DFT results

Ca3Bi2Sc3Se4 [P-3m1], gap: HSE06, wavelength: 248, period: 100, width: 30, height: 150 by Meep, on r2SCAN -> wire-grid extinction ratio at 248 nm 32.7 dB, wire-grid transmittance at 248 nm 44 %
Cs3 Ni1 O3 [P2<sub>1</sub>/c] by r2SCAN+U -> density 5.07 g/cm³, energy above competing phases 12 meV/atom
hexagonal magnesium diboride, spin-orbit: if heavy by isotropic Eliashberg theory in r2SCAN -> superconducting temperature by isotropic Eliashberg theory 15.3 K; vs measured: superconducting temperature -233 °C (hexagonal)
Ag2 Ba1 Te2 [Pnma], (101) surface plane by r2SCAN+rVV10 -> surface energy 0.6 J/m²
Co1 Mn1 O6 Tl2 [P2<sub>1</sub>/c], carriers: electrons by HSE06 hybrid DFT (remark: without spin-orbit coupling) -> electron mass in HSE06, in the lightest direction 0.29 mₑ, electron mass in HSE06, in the heaviest direction 0.31 mₑ, density-of-states mass of the electrons in HSE06 0.19 mₑ, assured density-of-states mass of the electrons in HSE06 0.19 mₑ, complexity factor of the electrons in HSE06 0.5, assured complexity factor of the electrons in HSE06 0.5
Ti1 W7 [Im-3m] by r2SCAN meta-GGA -> formation energy -0.1 eV per atom
Be1 Cl2 Ge1 S2 [I-42d] by HSE06 hybrid DFT -> computed band gap 3.8 eV
Ag2 Ge1 S4 Zn1 [I-42m], temperature: 900, bands: hse06, carriers: holes, doping: 19 by phonons at Γ and the response to a field (r2SCAN) -> static permittivity, as AMSET was given it 9.4, polar phonon's effective energy 33 meV
NiTa2O6 [Pbcn] by r2SCAN+U -> density 8.54 g/cm³, energy above competing phases 9 meV/atom
Cr1 Mg30 O32 Zn1 [P4/mmm] by Boltzmann equation in r2SCAN+U -> mean width of the phonons, as a share of their frequency, in r2SCAN+U at 300 K 1.0 %
Li3Nb3MoRu4Ge4 [R3m], temperature: 300 by Boltzmann equation in r2SCAN -> mean lattice thermal conductivity in r2SCAN at 300 K 18.1 W/(m K), lattice thermal conductivity in its worst direction at 300 K by the Boltzmann equation in r2SCAN 14.63 W/(m K), ratio of the best direction's lattice thermal conductivity to the worst's at 300 K by the Boltzmann equation in r2SCAN 1.35, mean width of the phonons, as a share of their frequency, at 300 K by the Boltzmann equation in r2SCAN 0.31 %, share of the lattice thermal conductivity that is tunnelling between modes at 300 K by the Boltzmann equation in r2SCAN 1.17 %
Be1 Cu6 Se2 [P-4m2] by DFT (PBEsol) -> bulk modulus 109 GPa